DFT (PBEsol) gives alpha-stannous oxide (P4/nmm) (started as Cmce) (remark: doubtful: it includes the strain energy of another functional's geometry) an energy per atom referenced to the P4/nmm structure of 0.030 meV atom⁻¹.